## monoclinic Fe2SeI4 in C2
PBE results
magnetic moment: 0.0 μ_B/atom

## tetragonal KFeS2 in I-42d
r2SCAN results
magnetic moment: 0.0 μ_B/atom

## NaGdO2 in R-3m
r2SCAN results
magnetic moment: 0.0 μ_B/atom

## TlCuO2 in Cmcm
r2SCAN+rVV10 results
magnetic moment: 0.0 μ_B/atom

## Ba3Mg2(CO3)4(C2O4) in C2
PBE0 results
magnetic moment: 0.0 μ_B/atom

## cubic IrSeI in F-43m
optB86b-vdW results
magnetic moment: 0.0 μ_B/atom

## Fe11O16 in P2/m
r2SCAN+U results
magnetic moment: 0.5 μ_B/atom

## hexagonal LiHSe in P61
PBE results
magnetic moment: 0.0 μ_B/atom